DFT results

Task: estimate the hybrid DFT (HSE06) result for interstitial H next to interstitial H in monoclinic HfO2 [P21/c] (net spin 1 μB at charge +1 and 0 μB at charge 0, in a metastable form at charge 0) (remark: one charge is never the lowest (negative U)).
Answer: E(1+/0) - E_VBM 5.45 eV and E_CBM - E(1+/0) 0.27 eV

Task: estimate the DD-r2SCAN result for Sn on Si's site next to interstitial Si in diamond cubic Si [Fd-3m] (net spin 0 μB at charge +2 and 1 μB at charge +1) (remark: one charge is never the lowest (negative U)).
Answer: E(2+/1+) - E_VBM 0.66 eV and E_CBM - E(2+/1+) 0.48 eV

Task: estimate the DD-RSH-CAM + a hydrogenic model with r2SCAN's band mass result for Cl_S in zinc-blende CdS [No. 216] (remark: this method missed its lab check).
Answer: E(1+/0) - E_VBM 2.65 eV and E_CBM - E(1+/0) 0.03 eV
In the lab, CdS (P63mc) shows a defect level below the conduction band of 0.03 eV (single crystal, for Cl, donor) and a defect level below the conduction band of 32.7 meV (for Cl, donor).

Task: estimate the DD-RSH-CAM result for Mo_Al in CuAu-ordered Ga0.5Al0.5As [No. 115] (an ordered alloy) (remark: less sure for a partly filled d or f shell).
Answer: E(1+/0) - E_VBM 1.02 eV, E_CBM - E(1+/0) 1.01 eV, E(0/1-) - E_VBM 1.65 eV and E_CBM - E(0/1-) 0.38 eV

Task: estimate the HISS result for Sb_N in β-Si3N4 (on the N site with 3 Si neighbours at a mean 1.74 Å, net spin 0 μB at charge +2 and 1 μB at charge +1, in a metastable form at charge +2) (remark: it has rearranged away from the named sites; one charge is never the lowest (negative U); this method missed its lab check).
Answer: E(2+/1+) - E_VBM 2.38 eV and E_CBM - E(2+/1+) 4.25 eV

Task: estimate the DFT (r2SCAN) result for V_C in 4H-SiC (in its lowest form at each charge) (remark: not checked against measurements).
Answer: E(2+/1+) - E_VBM 1.25 eV, pressure coefficient of the (+2/+1) transition level relative to the valence band maximum -6 meV/GPa and pressure derivative of the (+2/+1) level depth below the conduction-band minimum 8 meV/GPa

Task: estimate the rev-vdW-DF2 result for W on Se's site in free-standing monolayer 2H-WSe2 (remark: such values missed their lab check).
Answer: E(2+/1+) - E_VBM -0.43 eV, E_CBM - E(2+/1+) 2.03 eV, (+2/+1) transition level referenced to vacuum -5.74 eV, E(1+/0) - E_VBM 0.48 eV, E_CBM - E(1+/0) 1.12 eV and (+1/0) transition level referenced to vacuum -4.83 eV

Q: What does DD-RSH-CAM give for As_i in zinc-blende InP [No. 216] (remark: a lower state may be missing; the guest may have taken a host atom's site; this method missed its lab check)?
A: The E(3+/1+) - E_VBM is 0.33 eV, the E_CBM - E(3+/1+) is 1.12 eV, the E(1+/0) - E_VBM is 0.94 eV and the E_CBM - E(1+/0) is 0.51 eV.

Q: What does r2SCAN with HSE06 band edges + a polaron self-interaction correction give for Zn_i in ordered PbZr0.5Ti0.5O3 [No. 160] (remark: a lower state may be missing; a charge may not be stable; the host's gap is unsure)?
A: The E(2+/1+) - E_VBM is 3.33 eV, the E_CBM - E(2+/1+) is 0.55 eV, the E(1+/0) - E_VBM is 3.43 eV and the E_CBM - E(1+/0) is 0.45 eV.

Task: estimate the DD-RSH-CAM + a hydrogenic model with r2SCAN's band mass result for C on P's site in In4AsP3 [P-43m] (an ordered alloy) (remark: this method missed its lab check).
Answer: E(0/1-) - E_VBM 0.04 eV and E_CBM - E(0/1-) 1.14 eV

Task: estimate the r2SCAN+rVV10 result for interstitial N inside the layer in free-standing monolayer 2H-MoTe2 (remark: such values missed their lab check).
Answer: E(1-/2-) - E_VBM 1.67 eV, E_CBM - E(1-/2-) -0.50 eV and (-1/-2) transition level referenced to vacuum -3.40 eV

Task: estimate the hybrid DFT (HSE06) result for interstitial vanadium inside the layer in free-standing monolayer 2H-MoSe2 (remark: a charge is only barely stable; such values missed their lab check).
Answer: E(0/1-) - E_VBM 1.92 eV, E_CBM - E(0/1-) 0.05 eV and (0/-1) transition level referenced to vacuum -3.80 eV

Q: What does rev-vdW-DF2 give for Si-substitutional Mo in freestanding ML MoSi2N4 (remark: such values missed their lab check)?
A: The E(1+/0) - E_VBM is 0.08 eV, the E_CBM - E(1+/0) is 1.69 eV, the (+1/0) transition level referenced to vacuum is -5.50 eV, the E(0/1-) - E_VBM is 1.91 eV, the E_CBM - E(0/1-) is -0.15 eV and the (0/-1) transition level referenced to vacuum is -3.67 eV.

Task: estimate the PBEsol on r2SCAN geometries result for an extra La atom in amorphous silicon oxycarbide with 9% C and no H (mean over cells' lowest sites) (remark: not checked against measurements; the glass is a bond-switching model; a charge between them is left out, as it didn't stay on the guest).
Answer: E(3+/1+) - E_VBM 1.57 eV

Task: estimate the DD-r2SCAN result for the (V_Al–N_O) defect complex in θ-Al2O3 (in its lowest form at each charge) (remark: not checked against measurements).
Answer: E(1+/0) - E_VBM 3.34 eV, pressure coefficient of the (+1/0) transition level relative to the valence band maximum 6 meV/GPa and pressure derivative of the (+1/0) level depth below the conduction-band minimum 39 meV/GPa

Task: estimate the DD-RSH-CAM result for Ru_i in anatase TiO2 (remark: a lower state may be missing; less sure for a partly filled d or f shell; an unsure finite-size correction; the guest may have taken a host atom's site; this method missed its lab check).
Answer: E(6+/5+) - E_VBM 0.95 eV and E_CBM - E(6+/5+) 3.71 eV

Q: What does dielectric-dependent range-separated hybrid r2SCAN give for Sn_S in a puckered SnS single layer without substrate (remark: an unsure charge correction; such values missed their lab check)?
A: The E(1-/2-) - E_VBM is 2.37 eV, the E_CBM - E(1-/2-) is 0.71 eV and the (-1/-2) transition level referenced to vacuum is -3.30 eV.

Task: estimate the hybrid DFT (HSE06) result for the (N_i–N_i) defect complex in wurtzite GaN (in its lowest form at each charge) (remark: not checked against measurements).
Answer: E(2+/1+) - E_VBM 1.77 eV, pressure coefficient of the (+2/+1) transition level relative to the valence band maximum -9 meV/GPa and pressure derivative of the (+2/+1) level depth below the conduction-band minimum 47 meV/GPa

Q: What does r2SCAN with HSE06 band edges give for Mo_i in BN [No. 216] (remark: a lower state may be missing; not converged with the cell's size; less sure for a partly filled d or f shell; an unsure finite-size correction; the host's gap may be too narrow)?
A: The E(2+/1+) - E_VBM is 1.93 eV and the E_CBM - E(2+/1+) is 3.86 eV.

Q: What does r2SCAN+rVV10 give for In vacancy in freestanding monolayer InSe (remark: a lower state was found; such values missed their lab check)?
A: The E(2+/1+) - E_VBM is -0.70 eV, the E_CBM - E(2+/1+) is 2.77 eV and the (+2/+1) transition level referenced to vacuum is -6.97 eV.

Task: estimate the DD-r2SCAN result for B_Si in sinoite (Si2N2O) (in its lowest form at each charge) (remark: not checked against measurements).
Answer: E(0/1-) - E_VBM 2.01 eV, pressure coefficient of the (0/-1) transition level relative to the valence band maximum 12 meV/GPa and pressure derivative of the (0/-1) level depth below the conduction-band minimum 51 meV/GPa

Task: estimate the hybrid DFT (HSE06) result for Ta on Al's site in ScAl7N8 [Cm] (an ordered alloy, on the 2a site with 4 N neighbours at a mean 1.91 Å) (remark: spin-orbit coupling matters here, and is left out; less sure for a partly filled d or f shell; the host's gap may be too narrow).
Answer: E(2+/1+) - E_VBM 3.29 eV, E_CBM - E(2+/1+) 2.09 eV, E(1+/0) - E_VBM 3.93 eV, E_CBM - E(1+/0) 1.44 eV, E(0/1-) - E_VBM 4.67 eV and E_CBM - E(0/1-) 0.71 eV

Task: estimate the r2SCAN+rVV10 on r2SCAN geometries result for an excess Ru atom in non-crystalline Si3N4 (mean over cells' lowest sites) (remark: not checked against measurements; a learned potential made the glass; the guest binds to a flaw of the glass in some cells; charge or spin leaves the guest in some cells; inside a band).
Answer: E(4+/3+) - E_VBM -0.89 eV

Q: What does r2SCAN with HSE06 band edges give for S_F in α-AlF3 [No. 167] (remark: the host's gap may be too narrow; this method missed its lab check)?
A: The E(1+/0) - E_VBM is 3.68 eV, the E_CBM - E(1+/0) is 6.84 eV, the E(0/1-) - E_VBM is 6.50 eV and the E_CBM - E(0/1-) is 4.01 eV.